{"compound": "intermetallic Ta2Co2Ir", "space_group": "P4/mbm", "method": "r2SCAN meta-GGA", "formation energy [eV/atom]": -0.33}
{"compound": "intermetallic Ca4ScAg5", "space_group": "P4/mmm", "method": "r2SCAN meta-GGA", "formation energy [eV/atom]": -0.27}
{"compound": "Sr3Ag8In3", "space_group": "Immm", "method": "r2SCAN meta-GGA", "formation energy [eV/atom]": -0.26}
{"compound": "silver zirconium nitride AgZr6N4", "space_group": "Cmcm", "method": "r2SCAN meta-GGA", "formation energy [eV/atom]": -1.43}
{"compound": "cesium technetium sulfide Cs4Tc6S13", "space_group": "C2/c", "method": "r2SCAN+rVV10", "formation energy [eV/atom]": -0.99}
{"compound": "Ce5C2Br9", "space_group": "Pnma", "method": "r2SCAN+U", "formation energy [eV/atom]": -1.90}
{"compound": "intermetallic Y3Fe4Al2", "space_group": "P-1", "method": "r2SCAN meta-GGA", "formation energy [eV/atom]": -0.17}
{"compound": "zirconium tantalum silicide ZrTa2Si", "space_group": "Cmcm", "method": "r2SCAN meta-GGA", "formation energy [eV/atom]": -0.51}
{"compound": "actinium copper gallium oxide Ac4Cu3GaO12", "space_group": "Im-3m", "method": "r2SCAN meta-GGA", "formation energy [eV/atom]": -2.43}
{"compound": "Cu3(SeO3)2I2", "space_group": "C2/m", "method": "r2SCAN+rVV10", "formation energy [eV/atom]": -0.67}
{"compound": "LiPaSeS2", "space_group": "P21/m", "method": "r2SCAN meta-GGA", "formation energy [eV/atom]": -1.63}
{"compound": "CuGaSn", "space_group": "R-3m", "method": "r2SCAN meta-GGA", "formation energy [eV/atom]": 0.01}
{"compound": "intermetallic HfPd12Au6", "space_group": "R-3", "method": "r2SCAN meta-GGA", "formation energy [eV/atom]": -0.28}
{"compound": "intermetallic Ba3Au4Bi2", "space_group": "C2/m", "method": "r2SCAN+rVV10", "formation energy [eV/atom]": -0.82}
{"compound": "intermetallic Rh2NiSn", "space_group": "I4/mmm", "method": "r2SCAN meta-GGA", "formation energy [eV/atom]": -0.29}
{"compound": "intermetallic Ru4CuAl5", "space_group": "P4/mmm", "method": "r2SCAN meta-GGA", "formation energy [eV/atom]": -0.66}